First-principles data

According to ωB97M-V//r²SCAN+rVV10 with a CCSD(T) cluster correction, the etch step (*Si)SiF3 + HF(g) + NH3(g) → *SiH + NH3(g) + SiF4(g) (HF breaking the last Si-Si back bond, with NH3 as the proton's relay; once the site has reacted with 2 HF) on Si(100)-(2×1) slab fully H-capped at the dimers, one H per dimer atom (1.18 nm² cell) (remark: r2SCAN+rVV10 missed its lab check on barriers; a higher saddle may lie on the way) has a forward barrier measured from an intermediate of 0.58 eV, an energy of the TS referenced to the separated reactants of -0.18 eV, a reverse barrier from the adsorbed products of 1.87 eV and an overall activation energy with desorption included, taken as the largest climb from any state to a later one of 0.67 eV. At the r²SCAN+rVV10 level, the reaction OH* + EtSH → SEt* + H2O (surface group's replacement) on α-cristobalite SiO2(101) with 4.9 Q3 silanols (single Si-OH) per nm² (1.63 nm² cell) (remark: not checked against measurements) shows an activation barrier relative to the adsorbed state of 1.61 eV, an apparent barrier referenced to separated reactants of 0.97 eV and a reverse barrier from the adsorbed products of 1.11 eV.